Simulation summary

Calculations on single Re atom on freestanding 1H-NbS2 monolayer with one S vacancy in the top S layer (at the lowest-energy site) with rev-vdW-DF2 yield a z coordinate relative to the sheet's mid-plane of 1.13 Å, a net atomic charge of Re from Bader analysis of 0.28 e, a Hirshfeld atomic spin moment, Re of 0.00 μ_B, a net magnetic moment (spin) of 0.0 μ_B, a minimum Re–S separation of 2.38 Å and a minimum Re–Nb separation of 2.51 Å.